Calculated properties

Crystal & Space group & Theory & Remark & Hole effective mass (harmonic mean over directions) [m0] \\
\hline
Hf$_3$Sn$_3$N$_8$ & P$\bar{6}$ & r2SCAN & doubtful & 1.269 \\
Sc$_5$InN$_6$ & C2/m & LDA & - & 0.472 \\